crystal & symmetry & system & expt. & functional & remark & result \\
\hline
4H-SiC & P63mc & B on Si's site, in its lowest form at each charge & SiC (4H, P63mc): defect level above the valence band 647 meV (for B, acceptor, cubic site, photoluminescence) & DD-r2SCAN & not checked against measurements & (0/-) thermodynamic transition level above the valence band edge 0.53 eV; shift per unit pressure of the (0/-1) defect level measured from the valence band edge, ET − EV -13 meV/GPa; rate of change with pressure of EC − ET for the (0/-1) level 16 meV/GPa \\
monoclinic HfO2 & - & Pb-for-Hf substitution (Pb(Hf)), total spin moment of 1 μB in the -1 charge state and 0 μB in the -2 charge state & - & HSE06 & one charge is never the lowest (negative U) & (-/2-) thermodynamic transition level above the valence band edge 3.08 eV; (-/2-) thermodynamic transition level below the conduction band edge 2.64 eV \\